rev-vdW-DF2 predicts that trigonal SnSi2CGe2 (P3m1) has a unit-cell edge length a of 3.213 Å, a lattice parameter c of 12.35 Å, a mass density of 4.996 g/cm^3 and an average nearest-neighbor distance of 2.241 Å. MACE-MPA-0 (machine-learned potential) gives YLuSi2O7 (C2) an incompressibility of 142 GPa. SevenNet-0 (machine-learned potential) gives orthorhombic VRu2NiSi2 (Pmc21) an incompressibility of 195 GPa. DFT (PBE) gives Pt3NiSe4 (R3m) (on the lattice of Pt3NiTe4) a near-Fermi-level density of states (DOS, window half-width ≈ 0.2 eV) of 0.636 states/eV per atom. DFT (PBE) gives orthorhombic La3NbO7 (Cmcm) (+3% biaxial strain parallel to (001)) an E(ε) − E(0) of 18.12 meV per atom and a mean in-plane stress (negative in compression) of 6.231 GPa. rSCAN gives tetragonal barium iron tantalate (P4/mmm) (remark: not the ground state) a net magnetization of 0.48 μB per atom. DFT (PBE) gives rhombohedral ScNbTe3 (R-3) a near-Fermi-level density of states (DOS, window half-width ≈ 0.2 eV) of 0.644 states/eV per atom. GW (G0W0 from PBE) predicts that tetragonal lead titanium oxide (-0.75% uniaxial deformation along [001]) has a calculated energy gap of 3.57 eV. PET-OMAD-S+D3(BJ) (machine-learned potential) predicts that monoclinic GeSiN2O (Cm) (+1.5% uniaxial deformation along [010]) has an E(ε) − E(0) of 1.769 meV per atom and a uniaxial normal stress (compression negative) of 2.967 GPa. DFT (PBEsol) predicts that orthorhombic ordered Ta0.5Nb0.5As0.5P0.5 (Imm2) (-0.8% biaxial strain parallel to (100)) has an E(ε) − E(0) of 2.240 meV per atom and a mean in-plane stress (negative in compression) of -2.604 GPa. DFT (PBE) predicts that rhombohedral Pb2CGe (R3m) (remark: doubtful: it includes the strain energy of another functional's geometry) has a formation energy per atom of 1.01 eV atom⁻¹. DFT (PBEsol) gives an atomically thin sheet of BiSbSe3 an IP of 5.62 eV.